First-principles data

| Compound | Space group | System | Functional | Result |
|---|---|---|---|---|
| trigonal Hf1 S1 Se1 | P3m1 | +2% uniaxial strain along [11-20] | LDA | energy relative to the unstrained cell 3.542 meV/atom; uniaxial stress, positive in tension 2.542 GPa |
| Ga3V3N8 | Pm | +3% uniaxial strain along [001] | PET-OMat-S (machine-learned potential) | energy relative to the unstrained cell 3.901 meV/atom; uniaxial stress, positive in tension 3.473 GPa |
| Hf3Ti5Si8 | Pm | +0.5% biaxial strain in the (001) plane | PET-MAD-S 1.6 (machine-learned potential) | energy relative to the unstrained cell 0.723 meV/atom; mean in-plane stress, positive in tension 1.482 GPa |
| K2Sb2Al2O7 | P-3m1 | +2.4% shear strain between [1-100] and [0001] | r²SCAN+D3(BJ)-ATM | energy relative to the unstrained cell 0.408 meV/atom; shear stress 0.325 GPa |
| CdHgBr4 | P-4m2 | +1% biaxial strain in the (001) plane | PBE+D3 | energy relative to the unstrained cell 0.357 meV/atom; mean in-plane stress, positive in tension 0.170 GPa |
| rhombohedral Al3 Ga1 O6 | R-3 | +3% uniaxial strain along [0001], other dimensions held | CHGNet 0.3.0 (machine-learned potential) | energy relative to the unstrained cell 6.462 meV/atom; uniaxial stress, positive in tension 7.132 GPa |
| rhombohedral As7 Ga3 In4 | R3m | -2% biaxial strain in the (0001) plane | r2SCAN | energy relative to the unstrained cell 8.977 meV/atom; mean in-plane stress, positive in tension -2.851 GPa |
| hexagonal Al1 Ga1 In2 O6 | P-6m2 | +3% shear strain between [0001] and [11-20] | MACE-MPA-0 (machine-learned potential) | energy relative to the unstrained cell 3.252 meV/atom; shear stress 2.987 GPa |
| trigonal Ge1 Sn2 Te3 | P-3m1 | +1.2% shear strain between [1-100] and [0001] | optB88-vdW | energy relative to the unstrained cell 0.624 meV/atom; shear stress 0.515 GPa |
| Cd2ZnTe3 | Imm2 | +1.5% uniaxial strain along [001] | PBE | energy relative to the unstrained cell 0.697 meV/atom; uniaxial stress, positive in tension 0.447 GPa |
| LaOBiS2 | - | sheet, -1.6% biaxial strain in its plane | PET-OMat-S (machine-learned potential) | energy relative to the unstrained cell 6.155 meV/atom; mean in-plane stress, positive in tension -3.862 N/m |
| tetragonal Co4 Fe7 Ni3 | P4mm | +1.5% shear strain between [110] and [001] | EAM (force field) | energy relative to the unstrained cell 0.951 meV/atom; shear stress 1.771 GPa |
| orthorhombic As1 Cd1 Mg2 P1 | Pmm2 | -1.2% uniaxial strain along [010] | PBEsol | energy relative to the unstrained cell 0.930 meV/atom; uniaxial stress, positive in tension -1.144 GPa |
| GaAlAsP | Pm | -4.5% uniaxial strain along [010] | PET-MAD-S 1.6 (machine-learned potential) | energy relative to the unstrained cell 16.82 meV/atom; uniaxial stress, positive in tension -5.731 GPa |
| tetragonal Mg1 O6 Sn5 | P4mm | +1.2% biaxial strain in the (001) plane | MACE-MPA-0+D3(BJ) (machine-learned potential) | energy relative to the unstrained cell 2.189 meV/atom; mean in-plane stress, positive in tension 1.572 GPa |
| orthorhombic Sn2 Ti2 Zn2 Zr1 | Fmmm | -3% biaxial strain in the (010) plane, other dimensions held | PBE | energy relative to the unstrained cell 31.04 meV/atom; mean in-plane stress, positive in tension -9.275 GPa |